crystal & symmetry & method & result \\
\hline
GaIrS$_{3}$ & Cmc2$_{1}$ & r²SCAN+rVV10 & strongest infrared line 450 cm⁻¹; strength of the strongest infrared line 128 km/mol per formula unit; strength per volume of all the infrared lines 5.91 km/mol per Å³; share of the strongest infrared line in the strength of all 23 %; highest vibration at Γ, without the longitudinal shift 450 cm⁻¹ \\
D023 MnPd3 & I4/mmm & DFT-PBE & net moment 0.00 μB per atom \\